Calculated properties

We ran r2SCAN+rVV10//rev-vdW-DF2 on the reaction N2H4* + F* → NH2NH* + HF* on Ru(0001) precovered with 11.8 F per nm² (1.02 nm² cell) (remark: not checked against measurements; an adsorbed state may be short-lived) and found that its ΔE_r (each adsorbed species calculated separately) is -0.30 eV.

We ran harmonic transition-state theory on RPBE//rev-vdW-DF2 on dissociation of adsorbed Si2H6 into 2 adsorbed SiH3 on Mo(110) at a F precoverage of 7.1 nm⁻² (cell cross-section 1.12 nm^2) (remark: the layer rearranges into a higher form than its reference, and a lower one may exist; an adsorbate has partly split; an adsorbed state may be short-lived; it may split as it lands; no saddle, and the path may rise further) and found that its 200 °C forward rate constant, log10(k/s⁻¹) is 8.1, its 300 °C forward rate constant, log10(k/s⁻¹) is 9.0 and its 400 °C forward rate constant, log10(k/s⁻¹) is 9.7.